{"formula": "BaIrP", "sg": "Cmce", "case": "(001) surface, 15.4 Å film", "xc": "BEEF-vdW", "D(E) averaged from about 0.2 eV below to about 0.2 eV above EF [states/eV per atom]": 0.846}
{"formula": "Hf4InTe8", "sg": "R-3m", "case": "neutral In interstitial, 26-atom cell", "xc": "optB86b-vdW", "D(E) averaged from about 0.4 eV below to about 0.4 eV above EF [states/eV per atom]": 0.421}